1. Al3P2Sb in No. 8: PET-OMAD-S (machine-learned potential) cell volume per atom 23.0 Å³/atom
2. BaMnSO in No. 11, (010) biaxial strain, ε = +2%: PBEsol (remark: doubtful: it relaxed to a cell whose proportions differ from the given one's by over 8%) cell volume per atom 19.6 Å³/atom
3. CsIF2 in No. 194: PBEsol+D3(BJ) cell volume per atom 31.0 Å³/atom
4. AlO in No. 139: r2SCAN cell volume per atom 12.7 Å³/atom
5. CaAg2Ga in No. 166: HSE06 cell volume per atom 22.5 Å³/atom
6. Y2NiZnSi2 in Pmm2, at 7.5 GPa: HSE06 (remark: doubtful: the cell's symmetry or starting geometry may have kept it from a lower structure) cell volume per atom 17.7 Å³/atom
7. PtAl4Si in No. 123: PBEsol cell volume per atom 17.3 Å³/atom
8. Ta2CB in No. 187: HSE06 cell volume per atom 13.6 Å³/atom